Calculated properties

formula  space group  method  average volume per atom [Å^3/atom]
HfCoPtSi2  I-4m2  MACE-MPA-0 (machine-learned potential)  14.6
As4 Gd2 Ni12 P3  P-6, no. 174  PBE+U  13.4